Q: What does PBEsol give for the band of the bend of OH bonded to Si (mixed with the Si-O stretch of OH bonded to Si; motion of the slab's own bonds; one mode per cell) at the reacting site before the step O-H* + SiMe3(NMe2) → O-SiMe3* + HNMe2 on α-cristobalite SiO2(101) with 2.4 OSiMe3 and 2.4 OH per nm² (1.6 nm² cell) (remark: such values missed their lab check in r2SCAN+rVV10; one of several forms of this termination; less sure, as it couples to atoms that were held)?
A: The harmonic vibrational wavenumber ν̃ is 842 cm-1.